* ZnO, N_O-v_O complex, q = +2, S = 1/2, approximate Cs symmetry: HSE06 hybrid DFT net spin magnetization summed over all N sites 0.69 electrons, net spin magnetization summed over all O sites 0.18 electrons, net spin magnetization summed over all Zn sites 0.12 electrons
* reaction Ir(CH2CHCH2)(CO)3(a) → Ir(CH2CHCH)(CO)3(a) + H(a) on IrSi(011), Si termination, b < a < c axis convention: rev-vdW-DF2 C–H distance in the transition state, breaking bond 1.64 Å, magnitude of the TS imaginary frequency with the slab atoms held fixed 1320 cm⁻¹, net atomic Bader charges summed over the adsorbate in the transition state -1.38 e, change in forward activation energy on including zero-point energy -0.22 eV
* HfBr4 adsorbed on β-Si3N4(0001) with 6.0 F and 6.0 NH per nm², coverage 0.67 per nm², intact: RPBE-D3//r²SCAN+rVV10 (remark: not checked against measurements) ΔE_ads (negative means binding) -0.49 eV
* alpha-quartz SiO2, Pt_Si center: DD-RSH-CAM E_ZPL (electron capture, initial charge 0) 5.74 eV, Franck-Condon shift dFC for capture of an electron by a center of charge 0 1.28 eV, mean phonon energy of the q → q − 1 electron-capture transition with q = 0 101 meV, lower bound on the Huang–Rhys factor S for electron capture in charge state 0 12.6, classical electron capture barrier for charge state 0 3.90 eV, emission peak energy for radiative electron capture in charge state 0 4.46 eV
* GaN in P63mc, Si on Ga's site at the threading edge (a-type) dislocation, Burgers vector 1/3⟨11-20⟩, line along [0001], glide plane (1-100), core structure: 5/7 ring, one defect per 10.4 Å of line: dielectric-dependent r²SCAN hybrid on r²SCAN geometries (remark: the same calculation in r2SCAN missed its lab check in Si) defect–dislocation interaction energy at defect charge q = +1, with attraction counted as positive 1.00 eV
* gas-phase ion-pair formation e⁻ + Ta(NEt)F3 → Ta(NEt)F2⁺ + F⁻ + e⁻: B2GP-PLYP-D3(BJ)//ωB97X-D3(BJ) (remark: not checked against measurements) thermodynamic energy threshold E_thr at 0 K 11.00 eV
* the gas-phase dissociative electron attachment e⁻ + Ti(NMe2)(OH)2 → Ti(NMe2)(OH) + OH⁻: B2GP-PLYP-D3(BJ)//ωB97X-D3(BJ) (remark: not checked against measurements) thermodynamic energy threshold E_thr at 0 K 3.57 eV
* cubic CoSi2 in #225, freestanding (111) thin film (t = 1.84 nm), conduction along [1-21] at 300 K, slab of 18 atomic layers cleaved to leave Si 0.77 Å above the underlying Co plane on each face, ordered array of 8.2 F adatoms per nm² on the upper face: r2SCAN meta-GGA (remark: not checked against measurements; partly reconstructed from the ideal cut) ballistic electrical conductance per unit width with a rigid -0.2 eV shift of the Fermi level 16.6 G₀/nm, ballistic electrical conductance per unit width with a rigid -0.1 eV shift of the Fermi level 16.6 G₀/nm, ballistic electrical conductance per unit width with a rigid +0.1 eV shift of the Fermi level 15.3 G₀/nm, ballistic electrical conductance per unit width with a rigid +0.2 eV shift of the Fermi level 14.2 G₀/nm
* amorphous form of InGaZnO4, In atom (bonded to 6 O; 3.43 Å from the defect) at interstitial H (charge -1; as H on metal; nearest metals Zn at 1.7 Å, Ga at 1.9 Å, In at 3.0 Å, In at 3.3 Å and Zn at 3.4 Å): HSE06 on r²SCAN geometries (remark: such values missed their lab check, which had only other elements; a learned potential made the glass; usually not the lowest form at this charge) C_Q (e²qQ/h) of ¹¹⁵In 191 MHz
* gas-phase dissociative ionization e⁻ + Mo(iPrCp)2 → Mo(iPrCp) + iPrCp⁺ (rearranged) + 2 e⁻: PBE0-D3(BJ)//ωB97X-D3(BJ) (remark: not checked against measurements) thermodynamic energy threshold E_thr at 0 K 12.42 eV
* (CH3)2AlCl adsorbed on unterminated W(110), associative (non-dissociative) adsorption at 0.88 nm⁻²: r²SCAN+rVV10 (remark: at best metastable, as a reacted form is lower in r2SCAN+rVV10) surface distortion energy 0.20 eV, E(adsorbate in adsorbed geometry) − E(relaxed free adsorbate) 1.35 eV, interaction energy (E_int) of the distorted fragments, adsorbate and surface -3.91 eV, dispersion component of the adsorption energy from the nonlocal correlation functional -0.53 eV
* gas-phase reaction CFCOH → CHF + CO: r²SCAN-D4//PBE0-D3(BJ) (remark: not checked against measurements) enthalpy change for the reaction at 298 K 70.8 kJ mol⁻¹